HSE06@PBE predicts that a sheet of AlGa5Se6 (-1.5% biaxial strain in its plane) (remark: doubtful) has an electron affinity of 3.2 eV.

rev-vdW-DF2 predicts that an ultrathin sheet of ordered PbSe₀.₅Te₀.₅ has an electron affinity of 3.7 eV.

PBEsol gives an ultrathin sheet of InSbTe₃ (remark: doubtful) an electron affinity of 4.6 eV.

HSE06@PBE predicts that an ultrathin sheet of boron nitride (biaxial in-plane strain ε = -0.75%) has an electron affinity of 1.0 eV.

LDA predicts that an ultrathin sheet of ordered AlSe₀.₅S₀.₅ (biaxial in-plane strain ε = +1%) has an electron affinity of 4.1 eV.

PBE+D3 gives a sheet of Al5Ga3Te4Se4 (remark: doubtful) an electron affinity of 3.8 eV.

r2SCAN gives an ultrathin sheet of Sb₂SeTe₂ (uniaxially strained by +1.5% along a shortest lattice vector, transverse dimensions unchanged) (remark: doubtful) an electron affinity of 4.3 eV.

HSE06 gives an ultrathin sheet of GeBiSbTe₄ (remark: doubtful) an electron affinity of 4.6 eV.

PBE0@PBE gives an ultrathin sheet of thallium iodide an electron affinity of 2.0 eV.

PBE gives an ultrathin sheet of antimony trisulfide (biaxial in-plane strain ε = -2%) an electron affinity of 4.7 eV.

HSE06@PBE gives an ultrathin sheet of ordered TlCl₀.₅I₀.₅ (remark: doubtful) an electron affinity of 2.7 eV.

PBEsol predicts that an ultrathin sheet of ordered GeS₀.₅Se₀.₅ has an electron affinity of 3.4 eV.